Crystal; Symmetry; Theory; Remark; Pugh ratio (K/G); Longitudinal wave velocity [km/s]; Sound velocity vT (shear mode) [km/s]; Mean sound velocity vm [km/s]; Debye temperature [K]; Lower limit of lattice thermal conductivity [W/m·K]
Sc5S6; C2/m, No. 12; r2SCAN; metallic, and in good metals electrons carry most of the heat; 1.45; 7.09; 4.25; 4.70; 524; 1.2